DFT results

crystal	space group	case	observed	theory	remark	result
4H-silicon carbide	#186	(11-20) plane strained biaxially by -1.5%	unstrained SiC (cubic, F-43m): smallest direct gap = 6.0 eV (300 K)	hybrid DFT (HSE06)	-	calculated smallest direct gap 4.410 eV
Al6PAs3Sb2	P3m1	-	-	DFT-PBEsol	-	calculated band gap 0.4 eV
SrZrRhAl	F-43m	-	-	WC	doubtful	mean electron effective mass 0.23 m_e
PdRb2F5	#123	(100) plane strained biaxially by +2.4%	-	MS0	-	density of states within about 0.2 eV of the Fermi level 0.071 states/eV per atom
Al3ScZn2O8	#166	in the unit cell of Zn2ScGa3O8	-	MACE-MPA-0 (machine-learned potential)	-	lowest optical phonon at the zone centre (negative if imaginary) 141.3 cm⁻¹
ZnGe3O4	#25	-	-	rVV10	-	lowest optical phonon at the zone centre (negative if imaginary) -147.7 cm⁻¹
AuKSe2	#127	(100) plane strained biaxially by -3%	-	DFT-PBEsol	-	energy relative to the unstrained cell 9.925 meV/atom; mean in-plane stress, positive in tension -2.001 GPa
lithium indium telluride (LiInTe2)	#164	at 4 GPa	-	MACE-MPA-0 (machine-learned potential)	without LO-TO splitting	highest zone-center phonon frequency 264 cm-1
TlAgSe	P4/nmm	-	-	SG4	-	elastic constant C11 52.11 GPa; elastic constant C12 22.75 GPa; elastic constant C13 31.45 GPa; elastic constant C33 42.52 GPa; elastic constant C44 -0.48 GPa
ordered NaMgSb0.5As0.5	#99	superlattice, 1/1 stacking	-	DFT (LDA)	-	mean electron effective mass 0.12 m_e
ordered LaTa0.5Nb1.5Au2	#21	in the unit cell of La2TaNb3Ir4	-	DFT-PBEsol	-	calculated band gap 0.0 eV
MgCdO2	R3m	+2.4% biaxial strain in the (0001) plane	-	rVV10	-	energy relative to the unstrained cell 7.956 meV/atom; mean in-plane stress, positive in tension 3.671 GPa
HfTa3C2As2	P3m1	-	-	MACE-MPA-0 (machine-learned potential)	-	shear modulus (Hill average) 105.0 GPa; Young's modulus (Hill average) 272.5 GPa; elastic constant C11 346.1 GPa; elastic constant C12 146.1 GPa; elastic constant C13 174.2 GPa; elastic constant C33 338.3 GPa
ordered In2.5Ga0.5S4	#82	-1% uniaxial strain parallel to [110]	-	r2SCAN+D3(BJ)-ATM	-	density of states within about 0.4 eV of the Fermi level 0.242 states/eV per atom; energy relative to the unstrained cell 0.474 meV/atom; uniaxial stress, positive in tension -0.661 GPa
SbCoF6	#148	-	-	DFT-PBEsol	-	lowest optical phonon at the zone centre (negative if imaginary) -29.85 cm⁻¹
K3Ga3S3Te2Se	P31m	on the lattice of Tl3Ga3S3Te2Se	-	rVV10	doubtful: a control may not isolate what it is meant to, or may not be quite as described	lowest optical phonon at the zone centre (negative if imaginary) 18.04 cm⁻¹